Formula & Case & Method & Remark & Result \\
\hline
amorphous HfO2 with 6.7 OH per 100 Å² of surface & reaction Hf(OiPr)4 → Hf(OiPr)3* + OiPr* (Hf(OiPr)4 = tetraisopropoxohafnium), 2.39 nm² periodic slab model & rev-vdW-DF2//r²SCAN+rVV10 & r2SCAN+rVV10 missed its lab check on barriers; one patch of a glass that a learned potential made; other bonds change too; the saddle may be that of another motion & activation energy from the adsorbed state 1.54 eV; apparent barrier (transition state vs. separated reactants) -1.32 eV \\
clean copper (111) surface & reaction C8H18O3P* → C8H17* + HO3P* at a full inhibitor layer of octylphosphonic acid (bound by OctPO3H2 → PC8H18O3* + ½ H2; 5.4 per nm²), 1.48 nm² periodic slab model & optB88-vdW//r²SCAN+rVV10 & r2SCAN+rVV10 missed its lab check on layers' densities and losses; a higher saddle may lie on the way; a surface atom is also pulled from its site; an unconfirmed saddle; other bonds change too & activation energy E_a 2.50 eV \\